Calculated properties

Crystal & Case & Functional & Remark & Reaction barrier measured from the adsorbed initial state [eV] & ΔE‡ measured from the separated reactants [eV] & E$_a$,rev (from adsorbed products) [eV] & Overall E$_a$ (max. rise from any state to a later one, incl. desorption) [eV] \\
\hline
amorphous SiO$_2$ surface with 1.4 free OH/nm² & etch step (*O)3Si(OH) + HF(g) + H2O(g) → (*O)3SiF + H2O(g) + H2O(g) (HF replacing OH, with H2O as the proton's relay), reaction site: Si, initial bonds to O: 1.62, 1.63, 1.65 and 1.66 Å, bond broken: 1.62 Å, cell area: 1.45 nm² & HSE06-D3(BJ)//r2SCAN+rVV10 & r2SCAN+rVV10 missed its lab check on barriers; one patch of a glass that a learned potential made; one site of one small amorphous model; the surface is metastable, as it has a lower form & 0.76 & -0.47 & 0.59 & 0.87 \\